compound & space group & system & method & result \\
\hline
Ta2CoCuAl4 & R-3m & - & DFT (r2SCAN) & calculated band gap 0.0 eV \\
Sn7Se6Te & C2/m & - & PET-OMat-S (machine-learned potential) & bulk modulus 43 GPa \\
Sc$_2$Y$_2$GaAs$_5$ (scandium yttrium gallium arsenide) & No. 166 & - & DFT-PBEsol & calculated band gap 0.0 eV \\
LaCuSTe & R-3m & on the lattice of YCuSTe & hybrid DFT (HSE06) & calculated band gap 1.9 eV \\